First-principles data

lithium neodymium tetraphosphate (LiNdP4O12) in C2/c; r2SCAN shifted to the HSE06 gap; refractive index nb at 589 nm 1.61; refractive index (589 nm, nearly ⊥ bc plane) 1.61; principal index of refraction at λ = 589 nm with vibration direction 3° from c 1.63 [lab value: refractive index = 1.585 (at 589 nm)]
Na3CaB5O10 in P-1; r2SCAN shifted to the HSE06 gap; index of refraction at 36° to the a-axis for a wavelength of 589 nm 1.53; refractive index for 589 nm light polarised at an angle of 49° to the b-axis 1.55; principal index of refraction at λ = 589 nm with vibration direction 32° from c 1.58
C30H28Cl2N4O2Pt in P-1; r2SCAN+rVV10 shifted to the HSE06 gap; principal index of refraction at λ = 589 nm with vibration direction 16° from c 1.78; index of refraction at 35° to the a-axis for a wavelength of 589 nm 1.81; refractive index for 589 nm light polarised at an angle of 50° to the b-axis 2.01
PuCaNa2F8 in I-4m2; r2SCAN shifted to the HSE06 gap; refractive index perpendicular to the c axis at 589 nm 1.51; refractive index n in the crystallographic c direction at λ = 589 nm 1.52
CrBaF5 in P2_12_12_1; r2SCAN+U shifted to the HSE06 gap; refractive index at 589 nm for light polarized along a 1.56; refractive index nb at 589 nm 1.58; refractive index n in the crystallographic c direction at λ = 589 nm 1.58
In2Mg3F8 in C2/m; r2SCAN+rVV10 shifted to the HSE06 gap; refractive index (589 nm, nearly ⊥ bc plane) 1.61; principal index of refraction at λ = 589 nm with vibration direction 3° from c 1.78; refractive index nb at 589 nm 1.81
TlTaOBr4 in C2; r2SCAN+rVV10 shifted to the HSE06 gap; refractive index nb at 589 nm 2.36; index of refraction for 589 nm light polarized perpendicular to the bc-plane 2.44; refractive index n in the crystallographic c direction at λ = 589 nm 2.69
BiMoO4Br in C2/m; r2SCAN shifted to the HSE06 gap + spin-orbit coupling; refractive index nb at 589 nm 2.17; refractive index n in the crystallographic c direction at λ = 589 nm 2.33; index of refraction for 589 nm light polarized perpendicular to the bc-plane 2.44